Crystal  Symmetry  System  Functional  Remark  E_surf [J m-2]
Ag4Cu3  I4mm  (100) facet, 5.6 Å film  LDA  doubtful: it includes the strain energy of another functional's geometry  1.68
SrSn2Te3  Immm  (100) surface, 9.1 Å film  PBEsol  -  0.32
Na2AgCl3  I4/mmm  (110) surface, 11.1 Å film  WC  doubtful: it includes the strain energy of another functional's geometry  0.16
AlMgNi2  Fm-3m  (110) facet, 8.3 Å film  BLYP  doubtful: it includes the strain energy of another functional's geometry  0.82
As2O6Ra  P-31m  (10-11) facet, 10.4 Å film  r²SCAN+rVV10  -  0.71
Ca3La2  R-3m  (11-20) surface, 3.7 Å film  PET-MAD-S 1.6 (machine-learned potential)  -  0.69
Sc4AgCu2Ga  R-3m  (10-10) surface, 6.7 Å film  HSE06  doubtful: it includes the strain energy of another functional's geometry  1.48
Co3Ni2Pt3  Immm  (100) facet, 3.6 Å film  PBEsol  -  2.51
Mn2Rh3Si  Cmmm  (010) facet, 6.3 Å film  MACE-MPA-0 (machine-learned potential)  -  1.80
Co3Pt5  P4/mmm  (110) facet, 7.6 Å film  r2SCAN  doubtful: it includes the strain energy of another functional's geometry  2.18
Ga2Al5N7  C2/m  (001) surface, 12.8 Å film  PET-MAD-S 1.6+D3(BJ) (machine-learned potential)  -  2.15
BiCa2F  P4/nmm  (001) facet, 8.8 Å film  r²SCAN+D3(BJ)-ATM+SOC  -  0.58
AlPt2Ti  P4/mmm  (110) facet, 6.0 Å film  EAM (force field)  -  1.69
NSZr4  I4_1md  (110) facet, 8.4 Å film  optB86b-vdW  doubtful: it includes the strain energy of another functional's geometry  1.99
Au3In2Bi2  C2/m  (110) surface, 4.1 Å film  PBEsol  doubtful: the cells may differ in a second way, such as a distortion that only some of them made, so their differences needn't come from the stated change  0.67
Au3Ca2Pd2  C2/m  (001) facet, 19.2 Å film  SevenNet-l3i5 (machine-learned potential)  -  0.74
PtY5Zn4  P4/mmm  (110) facet, 5.0 Å film  LDA  doubtful: it includes the strain energy of another functional's geometry  1.47
GaPdSc  Pnma  (001) facet, 11.2 Å film  r2SCAN  -  1.89
Ir3Rh  P63/mmc  (0001) surface, 6.6 Å film  HSEsol  doubtful: it includes the strain energy of another functional's geometry  2.99
Ga2Ti5Zn  I4/mmm  (100) facet, 6.0 Å film  HSE06  doubtful: it includes the strain energy of another functional's geometry  1.83
orthorhombic perovskite zinc metagermanate  -  (100) facet, 10.1 Å film  rigid-ion Morse (force field)  -  1.68
B3V  R-3m  (11-20) facet, 7.3 Å film  HSEsol  doubtful: it includes the strain energy of another functional's geometry  3.69
CoZr4  Ibam  (110) facet, 10.9 Å film  LDA  doubtful: it includes the strain energy of another functional's geometry  1.49
AuTa3  P4/mmm  (110) facet, 4.8 Å film  PET-MAD-S 1.6 (machine-learned potential)  -  2.14
CrIr5  P4/mmm  (110) facet, 3.8 Å film  PBEsol  -  3.39
Fe5GeNi6  Immm  (001) facet, 15.7 Å film  SevenNet-l3i5 (machine-learned potential)  -  2.24
GaLaSe2  Pmc2_1  (010) facet, 11.6 Å film  PBEsol  -  0.86
Sn2V  P6_222  (0001) facet, 12.1 Å film  LDA  doubtful: it includes the strain energy of another functional's geometry  1.21
AgAlCu  I4mm  (100) facet, 4.7 Å film  MACE-MPA-0 (machine-learned potential)  -  1.19
Sr2Ir2Sn  C2/c  (010) surface, 9.1 Å film  r2SCAN  -  1.05
Hf4MoPd  P4/mmm  (101) facet, 9.4 Å film  LDA  doubtful: it includes the strain energy of another functional's geometry  2.38
TaPt8  I4/mmm  (001) surface, 3.9 Å film  SG4  doubtful: it includes the strain energy of another functional's geometry  2.54